| Formula | Case | Functional | Remark | Result |
|---|---|---|---|---|
| amorphous SiO2 with 4.1 OH per nm² | MoCl5 adsorbed on a full inhibitor layer of (3-aminopropyl)triethoxysilane (bound by APTES + H* → SiC7H18NO2* + C2H6O; 1.4 per nm²), 1.45 nm² cell | transition-state theory on r2SCAN+rVV10 | not checked against measurements; one patch of a glass that a learned potential made; the slab has a lower form; with estimated vibrations | Arrhenius activation energy of molecular desorption (400 °C) 0.51 eV; log10 of the prefactor of molecular desorption in s⁻¹ (400 °C) 16.5; log10 of the rate constant of molecular desorption in s⁻¹ (250 °C) 11.6; log10 of the rate constant of molecular desorption in s⁻¹ (400 °C) 12.7 |
| amorphous Si3N4 with surface densities of 4.3 NH2 and 4.3 NH per nm² | pinacolborane adsorbed, in-plane cell area 1.16 nm² | transition-state theory on r2SCAN+rVV10 | not checked against measurements; one patch of a glass that a learned potential made; the slab has a lower form | Arrhenius activation energy of molecular desorption (250 °C) 0.83 eV; log10 of the prefactor of molecular desorption in s⁻¹ (250 °C) 18.3; log10 of the rate constant of molecular desorption in s⁻¹ (150 °C) 8.4; log10 of the rate constant of molecular desorption in s⁻¹ (250 °C) 10.3; log10 of the rate constant of molecular desorption in s⁻¹ (350 °C) 11.6; log10 of the rate constant of molecular desorption in s⁻¹ (450 °C) 12.5 |
| clean (110) surface of tungsten | TaCl5 adsorbed on a full inhibitor layer of aniline (bound by aniline → C6H6N* + ½ H2; 2.0 per nm²), less one molecule per cell,, in-plane cell area 1.48 nm² | transition-state theory on rev-vdW-DF2//r2SCAN+rVV10 | not checked against measurements; with estimated vibrations | Arrhenius activation energy of molecular desorption (400 °C) 4.26 eV; log10 of the rate constant of molecular desorption in s⁻¹ (250 °C) -23.3; log10 of the rate constant of molecular desorption in s⁻¹ (400 °C) -14.1; log10 of the rate constant of molecular desorption in s⁻¹ (550 °C) -8.3 |
| amorphous HfO2 with 6.7 OH per nm² | HfI4 adsorbed on a full inhibitor layer of (dimethylamino)trimethylsilane (bound by SiMe3(NMe2) + H* → SiC3H9* + C2H7N; 2.5 per nm²), less one molecule per cell,, 1.19 nm² cell | transition-state theory on HSE06-D3(BJ)//r2SCAN+rVV10 | not checked against measurements; it binds more strongly between the inhibitors; one patch of a glass that a learned potential made; with estimated vibrations | Arrhenius activation energy of molecular desorption (250 °C) 1.91 eV; log10 of the rate constant of molecular desorption in s⁻¹ (150 °C) -3.5; log10 of the rate constant of molecular desorption in s⁻¹ (250 °C) 0.9; log10 of the rate constant of molecular desorption in s⁻¹ (350 °C) 3.8 |